First-principles data

## bcc V, [001] axis strained uniaxially by +0.5%
r²SCAN results
ab-plane ρ × λ: 3.515 10⁻¹⁶ Ω m²
c-axis resistivity–mean free path product: 3.553 10⁻¹⁶ Ω m²
strain energy: 0.143 meV per atom
applied uniaxial stress (σ > 0 for tension): 0.759 GPa

## Ti2Cd (space group I4/mmm), -0.8% biaxial strain in the (001) plane
r²SCAN results
ab-plane ρ × λ: 14.78 10⁻¹⁶ Ω m²
c-axis resistivity–mean free path product: 30.02 10⁻¹⁶ Ω m²
strain energy: 1.468 meV per atom
mean biaxial stress (tension positive): -1.602 GPa

## PdAuSiSb (space group P3m1)
PBEsol results
ab-plane ρ × λ: 9.694 10⁻¹⁶ Ω m²
c-axis resistivity–mean free path product: 12.00 10⁻¹⁶ Ω m²

## nickeline (NiAs) (space group P63/mmc), +1.5% uniaxial strain along [0001]
PBEsol results
ab-plane ρ × λ: 8.357 10⁻¹⁶ Ω m²
c-axis resistivity–mean free path product: 7.853 10⁻¹⁶ Ω m²
strain energy: 1.642 meV per atom
applied uniaxial stress (σ > 0 for tension): 2.507 GPa

## Ti2HfCN2 (space group I4mm)
PBEsol results
ab-plane ρ × λ: 7.949 10⁻¹⁶ Ω m²
c-axis resistivity–mean free path product: 18.17 10⁻¹⁶ Ω m²
Poisson's ratio ν_H in the Hill approximation: 0.211
isotropic aggregate V_P: 7.967 km s⁻¹
transverse elastic wave velocity in the polycrystal: 4.820 km s⁻¹
θ_D from elastic constants: 728.3 K

## alpha-Ti, biaxial ε_∥ = +0.8%, (0001) plane
PBEsol results
ab-plane ρ × λ: 11.97 10⁻¹⁶ Ω m²
c-axis resistivity–mean free path product: 10.24 10⁻¹⁶ Ω m²
strain energy: 1.115 meV per atom
mean biaxial stress (tension positive): 1.552 GPa

## ε-TiH2 (space group I4/mmm), at 7.5 GPa
LDA (VWN) results
ab-plane ρ × λ: 15.73 10⁻¹⁶ Ω m²
c-axis resistivity–mean free path product: 13.48 10⁻¹⁶ Ω m²

## hcp Li, [0001] axis strained uniaxially by +3%
PBEsol results
ab-plane ρ × λ: 9.334 10⁻¹⁶ Ω m²
c-axis resistivity–mean free path product: 10.79 10⁻¹⁶ Ω m²

## AuGa2 (space group Fm-3m), -1.5% biaxial strain in the (001) plane
PBEsol results
ab-plane ρ × λ: 11.05 10⁻¹⁶ Ω m²
c-axis resistivity–mean free path product: 9.622 10⁻¹⁶ Ω m²
mean biaxial stress (tension positive): -1.226 GPa

## anti-CdI2-type Ti2O
r²SCAN results
ab-plane ρ × λ: 20.99 10⁻¹⁶ Ω m²
c-axis resistivity–mean free path product: 11.17 10⁻¹⁶ Ω m²

## tetragonal LaC2 (space group I4/mmm), under 12 GPa pressure
PBEsol results
ab-plane ρ × λ: 12.99 10⁻¹⁶ Ω m²
c-axis resistivity–mean free path product: 9.032 10⁻¹⁶ Ω m²

## TiNbB (space group P3m1)
PBEsol results
ab-plane ρ × λ: 10.19 10⁻¹⁶ Ω m²
c-axis resistivity–mean free path product: 24.51 10⁻¹⁶ Ω m²
Poisson's ratio ν_H in the Hill approximation: 0.302
isotropic aggregate V_P: 6.259 km s⁻¹
transverse elastic wave velocity in the polycrystal: 3.334 km s⁻¹
θ_D from elastic constants: 459.7 K

## Ta (space group Im-3m), biaxial ε_∥ = +1%, (001) plane
PBE results
ab-plane ρ × λ: 4.423 10⁻¹⁶ Ω m²
c-axis resistivity–mean free path product: 4.162 10⁻¹⁶ Ω m²
strain energy: 2.150 meV per atom
mean biaxial stress (tension positive): 2.019 GPa

## AgAl (space group I41/amd)
r²SCAN results
ab-plane ρ × λ: 8.272 10⁻¹⁶ Ω m²
c-axis resistivity–mean free path product: 9.504 10⁻¹⁶ Ω m²

## Ba2N (space group R-3m), at 1 GPa
r²SCAN results
ab-plane ρ × λ: 25.34 10⁻¹⁶ Ω m²
c-axis resistivity–mean free path product: 131.3 10⁻¹⁶ Ω m²

## fluorite-type NbH2, [001] axis strained uniaxially by -1.2%
RPBE results
ab-plane ρ × λ: 7.763 10⁻¹⁶ Ω m²
c-axis resistivity–mean free path product: 8.384 10⁻¹⁶ Ω m²

## rock-salt ZrN (space group Fm-3m), +2.4% biaxial strain in the (001) plane
r²SCAN results
ab-plane ρ × λ: 7.114 10⁻¹⁶ Ω m²
c-axis resistivity–mean free path product: 6.633 10⁻¹⁶ Ω m²
strain energy: 24.23 meV per atom
mean biaxial stress (tension positive): 12.46 GPa

## VNbCN (space group R3m)
PBEsol results
ab-plane ρ × λ: 7.787 10⁻¹⁶ Ω m²
c-axis resistivity–mean free path product: 15.00 10⁻¹⁶ Ω m²

## MoP (space group P-6m2), under 8 GPa pressure
PBEsol results
ab-plane ρ × λ: 12.20 10⁻¹⁶ Ω m²
c-axis resistivity–mean free path product: 8.803 10⁻¹⁶ Ω m²

## Ca2N (space group R-3m), biaxial ε_∥ = +1.5%, (0001) plane
r²SCAN results
ab-plane ρ × λ: 22.65 10⁻¹⁶ Ω m²
c-axis resistivity–mean free path product: 320.9 10⁻¹⁶ Ω m²
strain energy: 4.417 meV per atom
mean biaxial stress (tension positive): 1.933 GPa

## fcc Pd, [001] axis strained uniaxially by -1.2%
PBEsol results
ab-plane ρ × λ: 3.986 10⁻¹⁶ Ω m²
c-axis resistivity–mean free path product: 4.123 10⁻¹⁶ Ω m²
strain energy: 0.595 meV per atom
applied uniaxial stress (σ > 0 for tension): -1.062 GPa

## NiCu3 (space group P4/mmm)
r²SCAN results
ab-plane ρ × λ: 6.596 10⁻¹⁶ Ω m²
c-axis resistivity–mean free path product: 8.414 10⁻¹⁶ Ω m²

## cubic TaC, biaxial ε_∥ = +1%, (001) plane
PBE results
ab-plane ρ × λ: 7.113 10⁻¹⁶ Ω m²
c-axis resistivity–mean free path product: 7.118 10⁻¹⁶ Ω m²
strain energy: 5.642 meV per atom
mean biaxial stress (tension positive): 7.972 GPa

## Ti2CN (space group R-3m)
r²SCAN results
ab-plane ρ × λ: 8.481 10⁻¹⁶ Ω m²
c-axis resistivity–mean free path product: 9.184 10⁻¹⁶ Ω m²

## rock-salt LaTe (space group Fm-3m), under biaxial strain of -4.5% in the (111) plane, other dimensions fixed
PBEsol results
ab-plane ρ × λ: 13.49 10⁻¹⁶ Ω m²
c-axis resistivity–mean free path product: 13.17 10⁻¹⁶ Ω m²
strain energy: 58.27 meV per atom
mean biaxial stress (tension positive): -7.043 GPa

## AgIn (space group P-3m1)
PBEsol results
ab-plane ρ × λ: 7.945 10⁻¹⁶ Ω m²
c-axis resistivity–mean free path product: 11.76 10⁻¹⁶ Ω m²

## WSiC2 (space group P-4m2)
PBEsol results
ab-plane ρ × λ: 7.039 10⁻¹⁶ Ω m²
c-axis resistivity–mean free path product: 8.434 10⁻¹⁶ Ω m²

## AgSb (space group P-6m2)
PBEsol results
ab-plane ρ × λ: 7.976 10⁻¹⁶ Ω m²
c-axis resistivity–mean free path product: 11.23 10⁻¹⁶ Ω m²

## Na2Zn (space group I4/mcm)
PBEsol results
ab-plane ρ × λ: 23.06 10⁻¹⁶ Ω m²
c-axis resistivity–mean free path product: 8.886 10⁻¹⁶ Ω m²
Poisson's ratio ν_H in the Hill approximation: 0.263
isotropic aggregate V_P: 3.598 km s⁻¹
transverse elastic wave velocity in the polycrystal: 2.039 km s⁻¹
θ_D from elastic constants: 228.5 K

## RuCu (space group P-6m2)
r²SCAN results
ab-plane ρ × λ: 4.220 10⁻¹⁶ Ω m²
c-axis resistivity–mean free path product: 6.280 10⁻¹⁶ Ω m²

## rock-salt LuS (space group Fm-3m), +0.75% biaxial strain in the (001) plane
PBEsol results
ab-plane ρ × λ: 9.387 10⁻¹⁶ Ω m²
c-axis resistivity–mean free path product: 9.082 10⁻¹⁶ Ω m²
strain energy: 2.022 meV per atom
mean biaxial stress (tension positive): 2.184 GPa

## ZrCu (space group P4/nmm)
PBEsol results
ab-plane ρ × λ: 9.581 10⁻¹⁶ Ω m²
c-axis resistivity–mean free path product: 13.39 10⁻¹⁶ Ω m²